First-principles data

compound & symmetry & case & functional & remark & D(E) averaged from about 0.2 eV below to about 0.2 eV above E$_F$ [states/eV per atom] \\
\hline
B2 IrAl & Pm-3m & (110) surface, 6.3 Å film & DFT-LDA & - & 0.514 \\
Al$_2$CuS$_4$ & R3m, #160 & sheet, 1 monolayer & PBE+D3(BJ) & - & 0.351 \\
Sn$_4$Ni$_3$ & C2/m, #12 & (110) surface, 7.7 Å thick & DFT (PBE) & - & 0.675 \\
CuNi & - & (101) film, ~8 Å thick ({111} of the parent cubic lattice), outermost Cu replaced by Ag & RPBE & doubtful & 1.194 \\